Simulation summary

Formula; Symmetry; System; Theory; DOS near E_F (about ±0.4 eV) [states/eV per atom]
tetragonal La2Pd4GeAs3; P-4m2, No. 115; neutral interstitial As (As_{i}), 30-site supercell; HSE12s; 0.325
rhombohedral Hf2NbMo3; R-3m, No. 166; Ta substituting for Hf (Ta_{Hf}), on 1 of 8 sublattice sites; PBEsol; 0.633
orthorhombic InGa2NAs2; Imm2, No. 44; Si substituting for Ga (Si_{Ga}) (next to 4 As), 25% Si doping; OFR2; 0.180
tetragonal SrNbIr; P4/nmm, No. 129; Zr substituting for Nb (Zr_{Nb}), on 1 of 8 sublattice sites; r2SCAN; 0.787